Relaxed structures from a DFT study of a 5-layer stack of MoSe2 in AbA BcB AbA CaC AbA stacking; sites lettered from the bottom, anions in capitals

They can include metastable forms, forms that only their symmetry keeps from distorting, and reference structures, such as a clean host or a free molecule. Many lattices were held, and may come from another functional.

A free-standing sheet (5 Mo and 10 Se atoms), relaxed in r2SCAN+rVV10:
15
Lattice="2.8598 -1.6511 0 2.8598 1.6511 0 0 0 44" pbc="T T F"
Se 0 0 7.199
Mo 1.907 0 8.859
Se 0 0 10.521
Se 1.907 0 13.772
Mo 3.813 0 15.433
Se 1.907 0 17.094
Se 0 0 20.338
Mo 1.907 0 22
Se 0 0 23.661
Se 3.813 0 26.906
Mo 0 0 28.567
Se 3.813 0 30.228
Se 0 0 33.479
Mo 1.907 0 35.14
Se 0 0 36.801

A free-standing sheet (5 Mo and 10 Se atoms), relaxed in rev-vdW-DF2:
15
Lattice="2.8525 -1.6469 0 2.8525 1.6469 0 0 0 44" pbc="T T F"
Se 0 0 7.296
Mo 1.902 0 8.973
Se 0 0 10.654
Se 1.902 0 13.806
Mo 3.803 0 15.486
Se 1.902 0 17.166
Se 0 0 20.319
Mo 1.902 0 22
Se 0 0 23.679
Se 3.803 0 26.833
Mo 0 0 28.513
Se 3.803 0 30.193
Se 0 0 33.348
Mo 1.902 0 35.027
Se 0 0 36.706

A free-standing sheet (5 Mo and 10 Se atoms), relaxed in optB86b-vdW:
15
Lattice="2.8502 -1.6456 0 2.8502 1.6456 0 0 0 44" pbc="T T F"
Se 0 0 7.263
Mo 1.9 0 8.941
Se 0 0 10.623
Se 1.9 0 13.79
Mo 3.8 0 15.47
Se 1.9 0 17.15
Se 0 0 20.318
Mo 1.9 0 22
Se 0 0 23.679
Se 3.8 0 26.849
Mo 0 0 28.53
Se 3.8 0 30.21
Se 0 0 33.379
Mo 1.9 0 35.059
Se 0 0 36.739

A free-standing sheet (5 Mo and 10 Se atoms), relaxed in LDA:
15
Lattice="2.8095 -1.6221 0 2.8095 1.6221 0 0 0 44" pbc="T T F"
Se 0 0 7.594
Mo 1.873 0 9.255
Se 0 0 10.921
Se 1.873 0 13.96
Mo 3.746 0 15.623
Se 1.873 0 17.287
Se 0 0 20.334
Mo 1.873 0 22
Se 0 0 23.662
Se 3.746 0 26.711
Mo 0 0 28.376
Se 3.746 0 30.04
Se 0 0 33.082
Mo 1.873 0 34.745
Se 0 0 36.408
